Crystal & Space group & Case & Functional & Remark & Result \\
\hline
Nd-Co-Al compound Nd2Co3Al9 & Cmcm, orthorhombic & - & r2SCAN & - & color coordinate L* 77; CIE 1976 a* coordinate -1; CIE b* 0.00; colour coordinate C* (CIELAB) 1 \\
ScAl2Si2 & P-3m1 & - & r2SCAN & metallic, and in good metals electrons carry most of the heat & electron thermal conductivity ke at 300 K (WF law) 47 W/m·K; bulk/shear modulus ratio 1.85; speed of sound (longitudinal) 7.32 km s⁻¹; transverse sound velocity 4.10 km s⁻¹; vm 4.56 km s⁻¹; Debye temperature 514 K; theoretical minimum κL 1.2 W/m·K \\
Rb2AgCuF6 (rubidium silver copper fluoride) & Fm-3m, cubic & - & r2SCAN+U & - & heat of formation -2.23 eV per atom \\
K3SeF7 & P4/mbm, tetragonal & - & r2SCAN & - & EFG Vzz (Se) -0.82 ×10²¹ V/m²; (Vxx − Vyy)/Vzz at the Se site 0.45 \\
Ba2Zn2P2O & C2/m, monoclinic & - & r2SCAN & - & average Bader volume of Ba 25.5 Å^3; average Bader volume of Zn 13.3 Å^3; average Bader volume of P 29.4 Å^3; average Bader volume of O 14.3 Å^3 \\
Y-Ag-Au compound Y3AgAu & Cmcm, orthorhombic & - & r2SCAN & - & Fermi-level DOS projected onto Y 4d orbitals (per eV per Y atom) 0.65; Fermi-level DOS projected onto Ag 4d orbitals (per eV per Ag atom) 0.052; Fermi-level DOS projected onto Au 5d orbitals (per eV per Au atom) 0.064 \\
SrMgAl2Ge2 (strontium magnesium aluminum germanide) & P-3m1, trigonal & - & r2SCAN & - & average net Bader charge per Sr atom 1.37 e; average net Bader charge per Mg atom 1.48 e; average net Bader charge per Al atom 0.71 e; average net Bader charge per Ge atom -2.14 e \\
Ba3FeSn2O9 & P-3m1 & - & r2SCAN+U & - & Ba 5p orbital occupancy per atom 5.9; DOS-weighted average of E − EF over occupied Ba 5p states -10.29 eV; Fe 3d orbital occupancy per atom 5.6; DOS-weighted average of E − EF over occupied Fe 3d states -5.72 eV; Sn 5s orbital occupancy per atom 0.6; DOS-weighted average of E − EF over occupied Sn 5s states -6.88 eV \\
NdGdOs2P2O2 & P4mm, tetragonal & - & r2SCAN & - & volume 16.4 Å³/atom \\
PbSn3Se4 (lead tin selenide) & Cmmm, orthorhombic & Sn-119 Moessbauer spectrometry & r2SCAN+rVV10 & - & mean IS (vs. CaSnO3 or SnO2) 3.72 mm/s \\
K2NaPbF6 (potassium sodium lead fluoride) & P2_1/c, monoclinic & - & r2SCAN shifted to the HSE06 gap & - & refractive index at 589 nm approximately along c* 1.37; refractive index at 589 nm for light polarized along b 1.47; refractive index at 589 nm for light polarized at 5° to a 1.48 \\
Sc4CuC2Sb & P-6m2 & - & r2SCAN & - & volume-normalised absorption cross-section of a small spherical particle in water over 400–700 nm 17 μm²/μm³; volume-normalised absorption cross-section of a small spherical particle in water over 700–1350 nm 6.9 μm²/μm³ \\
NaCeSe4 & P4/nbm & - & r2SCAN+rVV10 & - & average Bader volume of Na 9.7 Å^3; average Bader volume of Ce 20.2 Å^3; average Bader volume of Se 30.1 Å^3 \\
Sc-Mg-Fe compound ScMgFe4 & F-43m, cubic & - & r2SCAN & - & average Bader volume of Sc 11.3 Å^3; average Bader volume of Mg 6.0 Å^3; average Bader volume of Fe 17.7 Å^3 \\
Sr-La-Al compound SrLa4Al5 & P4/mmm, tetragonal & - & r2SCAN & - & volume 28.3 Å³/atom \\
Li3CmSb2 & P-3m1, trigonal & - & r2SCAN & - & dNN(Li–Sb) 2.74 Å; shortest Li–Li distance 2.84 Å; Cm–Sb nearest-neighbor distance 3.21 Å \\
NaIrIn3 & Cmmm & - & r2SCAN & - & ε′(633 nm) 0.04; imaginary part of the dielectric function at 633 nm 22 \\
Sc3PdSi3 (scandium palladium silicide) & C2/m, monoclinic & - & r2SCAN & - & reflectivity at 450 nm 45 %; reflectivity at 550 nm 46 %; reflectivity at 633 nm 47 %; reflectivity at 650 nm 47 % \\
YPd4Ge12 (yttrium palladium germanide) & Im-3, cubic & - & r2SCAN & - & wavelength of the reflectance dip 620 nm; dip reflectance 56 % \\
Ag3GeF9 & C2/c, monoclinic & - & r2SCAN & - & C44 19.8 GPa; C55 19.4 GPa; C66 9.6 GPa; C15 -15.0 GPa; C25 -0.3 GPa; C35 9.7 GPa \\
PaO2I & Cmcm, orthorhombic & - & r2SCAN+rVV10 & - & I 5p orbital occupancy per atom 5.2; occupied I 5p band centre relative to the VBM -1.30 eV \\
CsNb4Cl11 (cesium niobium chloride) & Pmma, orthorhombic & - & r2SCAN & - & E above hull 0.0 meV atom⁻¹; atomization energy per atom 4.22 eV per atom; ρ 3.79 g/cm3 \\
Rb2NaOBr & P4/mmm, tetragonal & - & r2SCAN+rVV10 shifted to the HSE06 gap & - & computed excess of the optical onset over the energy gap 0.05 eV; E_onset (direct absorption, α = 10/μm) 4.98 eV; direct absorption coefficient at 589 nm 0.00 per μm; maximum theoretical PV efficiency for a 0.5-micrometer-thick absorber (direct absorption only) 15.2 % \\
Ir2In2B (iridium indium boride) & Immm, orthorhombic & - & r2SCAN & - & C44 41.7 GPa; C55 62.2 GPa; C66 80.3 GPa \\